First-principles data

Q: What does HSE06+D3(BJ) give for Si-site Se (Se(Si)) in orthorhombic SiS2 (Ibam, no. 72) (1 out of 12) (remark: doubtful: it includes the strain energy of another functional's geometry)?
A: The substitutional energy is 4.16 eV.

Q: What does AM05 give for Mg-site Sn (Sn(Mg)) in hexagonal Mg3RhPd2Ga3 (P-62m, no. 189) (1 out of 9) (remark: doubtful: it includes the strain energy of another functional's geometry)?
A: The substitutional energy is 0.19 eV.

Task: estimate the rVV10 result for V substituting for Pt in PtTe (R-3m) (1 in 14).
Answer: substitutional energy 0.56 eV

Q: What does PET-OMat-S (machine-learned potential) give for Ru-site Sn (Sn(Ru)) in orthorhombic ordered RuCl2.5I0.5 (Amm2, no. 38) (1 out of 8) (remark: doubtful: it includes the strain energy of another functional's geometry)?
A: The substitutional energy is -0.72 eV.

Q: What does MACE-MPA-0 (machine-learned potential) give for S-site Cl (Cl(S)) (site 5 of 5) in orthorhombic ordered Mg0.4Cd0.4Zn0.2S (Imm2, no. 44) (1 out of 15)?
A: The substitutional energy is -0.01 eV.

Q: What does PBEsol give for Cd-site Mo (Mo(Cd)) in chalcopyrite CdSnAs2 (I-42d, no. 122) (1 out of 8)?
A: The substitutional energy is 2.02 eV.

Task: estimate the LDA result for Zn-site Sn (Sn(Zn)) in orthorhombic Y2ZnAl (Amm2, no. 38) (1 out of 6) (remark: doubtful: it includes the strain energy of another functional's geometry).
Answer: substitutional energy -0.99 eV

Q: What does r2SCAN give for O-site N (N(O)) (site 2 of 3) in monoclinic AgInSe2O8 (C2/m, no. 12) (1 out of 32)?
A: The substitutional energy is 4.37 eV.

Task: estimate the SevenNet-l3i5 (machine-learned potential) result for Sn-site Bi (Bi(Sn)) (next to 2 Ag and 5 Au) in orthorhombic Au7AgIn6Sn2 (Pmm2, no. 25) (1 out of 4).
Answer: substitutional energy 0.12 eV

Q: What does r2SCAN give for vanadium-site W (W(V)) (site 1 of 5) in monoclinic V11Ru (C2/m, no. 12) (1 out of 22)?
A: The substitutional energy is -0.04 eV.

Q: What does r2SCAN give for In-site Ga (Ga(In)) (site 2 of 5) in triclinic In5AlPSb5 (P1, no. 1) (1 out of 20)?
A: The substitutional energy is 0.27 eV.

Q: What does r²SCAN+rVV10 give for S-site Nb (Nb(S)) in monoclinic SO3 (P2_1/c, no. 14) (1 out of 8)?
A: The substitutional energy is -3.19 eV.